PbSiCSn, sheet
functional: DFT-r2SCAN
DOS within ~0.2 eV of E_F: 0.238 states/eV per atom

ordered In0.5Ga0.5N [P3m1], (0001)-plane biaxial strain: +1%
functional: DFT-PBEsol
minimum optical phonon frequency ω_min at the Γ point (imaginary modes negative): 106.3 1/cm